Calculations on the reaction Al(CH3)2Br* → Al(CH3)2* + Br* on Mo(111) with RPBE//rev-vdW-DF2 yield a transition-state energy relative to the adsorbed reactant of 0.14 eV and an E$_{TS}$ − E(gas-phase reactant) of -2.04 eV.
With rev-vdW-DF2, we obtain for the reaction CHNH* → CH* + NH* on Al-terminated Al3Ta(110) (remark: this method missed its lab check) a transition-state energy relative to the adsorbed reactant of 0.80 eV.
Calculations on the surface reaction CNH_ads → NH_ads + C$_{ads}$ on Si-terminated MoSi$_{2}$(112) in the tetragonal phase with optB88-vdW//rev-vdW-DF2 (remark: the same calculation in rev-vdW-DF2 missed its lab check; the barrier may be too low, as DFT didn't follow the whole path) yield a transition-state energy relative to the adsorbed reactant of 0.98 eV.
With optB88-vdW//rev-vdW-DF2, we obtain for the elementary step CH$_{3}$CH$_{2}$OH* → CH$_{2}$CH$_{2}$OH* + H* on Cl-covered Rh(111) with 6.0 preadsorbed Cl atoms per nm² (1.01 nm² cell) (remark: the same calculation in rev-vdW-DF2 missed its lab check on clean surfaces' barriers) a transition-state energy relative to the adsorbed reactant of 0.93 eV, a reverse activation barrier from the separately adsorbed products of 0.51 eV and an E$_{TS}$(covered) − E$_{TS}$(clean), both relative to the gas phase of 0.03 eV.
Calculations on the reaction CH3CH2NHCH3* → CH3CHNHCH3* + H* on Ru(0001) with optB88-vdW//rev-vdW-DF2 (remark: the same calculation in rev-vdW-DF2 missed its lab check) yield a transition-state energy relative to the adsorbed reactant of 0.67 eV and an E$_{TS}$ − E(gas-phase reactant) of -0.79 eV.
With RPBE//rev-vdW-DF2, we obtain for the reaction HBr* → Br* + H* on W(110) (remark: the saddle is mainly another motion than the bond's breaking) a transition-state energy relative to the adsorbed reactant of 0.15 eV and an E$_{TS}$ − E(gas-phase reactant) of 0.15 eV.
With optB88-vdW//rev-vdW-DF2, we obtain for the reaction Cu(dmap)2* → Cu(CH3N(CH3)CH2CH(CH2)O)(dmap)* + H* on Al-terminated θ-CuAl2(001) precovered with 21.9 Cu per nm² (1.83 nm² cell, dmap: 1-dimethylamino-2-propoxide) (remark: the same calculation in rev-vdW-DF2 missed its lab check on clean surfaces' barriers; the surface itself rearranges; a bond is so stretched that an adsorbate may be little more than its pieces; the layer has a lower arrangement that the search missed; the barrier may be far too high, as the path may not begin at the reactant's lowest pose; the layer rearranges into a lower form than its reference; the layer is metastable) a transition-state energy relative to the adsorbed reactant of 2.00 eV.
With optB88-vdW//rev-vdW-DF2, we obtain for the splitting of surface-bound CH$_{3}$O into surface-bound CH$_{3}$ and one oxygen adatom on the (001) face of beta-Mo$_{2}$N terminated by molybdenum and nitrogen (remark: the same calculation in rev-vdW-DF2 missed its lab check) a transition-state energy relative to the adsorbed reactant of 1.33 eV.
Calculations on CH$_{3}$CH* -> CH$_{3}$C* + H* on PtSi(011) with Si termination, in the b < a < c setting with optB88-vdW//rev-vdW-DF2 (remark: the same calculation in rev-vdW-DF2 missed its lab check) yield a transition-state energy relative to the adsorbed reactant of 1.61 eV.
Calculations on splitting of chemisorbed SiCl$_{2}$I into adsorbed SiCl$_{2}$ and an iodine adatom on Si-terminated Mo$_{3}$Si(110) with RPBE//rev-vdW-DF2 yield a transition-state energy relative to the adsorbed reactant of 0.11 eV.
With r2SCAN+rVV10//rev-vdW-DF2, we obtain for the reaction Ti(N(CH3)2)4* → Ti(N(CH3)2)3* + N(CH3)2* on Si-terminated C54-TiSi2(111) precovered with 17.6 Ti per nm² (1.82 nm² cell) (remark: the same calculation in rev-vdW-DF2 missed its lab check on clean surfaces' barriers; the program warned about an electronic state; the barrier may be too high, as the path starts above the reactants' lowest state) a transition-state energy relative to the adsorbed reactant of 0.30 eV.
Calculations on the surface dissociation step CH$_{3}$NHC* + * → CH$_{3}$NC* + H* on Al/Co-terminated CoAl(110) with optB88-vdW//rev-vdW-DF2 (remark: the same calculation in rev-vdW-DF2 missed its lab check) yield a transition-state energy relative to the adsorbed reactant of 1.40 eV.
With optB88-vdW//rev-vdW-DF2, we obtain for the surface dissociation step CH$_{2}$CHCC* + * → CHCHCC* + H* on Al/Rh-terminated RhAl(110) (remark: the same calculation in rev-vdW-DF2 missed its lab check) a transition-state energy relative to the adsorbed reactant of 0.69 eV.
With rev-vdW-DF2, we obtain for decomposition of adsorbed CC(O)O to adsorbed CO$_{2}$ and adsorbed atomic carbon on the Ir(111) surface (remark: this method missed its lab check) a transition-state energy relative to the adsorbed reactant of 0.53 eV.
Calculations on the reaction SiH3OC(CF3)(CHC(CF3)(O))* → hfac* + SiH3* on Cu(111) (hfac: hexafluoroacetylacetonate) with rev-vdW-DF2 (remark: this method missed its lab check; it probably has a faster way to split) yield a transition-state energy relative to the adsorbed reactant of 0.51 eV and an E$_{TS}$ − E(gas-phase reactant) of -0.28 eV.
Calculations on the reaction TaH3(Cp)* → TaH2(Cp)* + H* on N-terminated ε-TaN(10-11) with rev-vdW-DF2 (remark: this method missed its lab check) yield a transition-state energy relative to the adsorbed reactant of 0.59 eV.